Computed values

LDA (VWN) gives ScK2H5 (#123) a calculated VBM–CBM gap of 1.92 eV.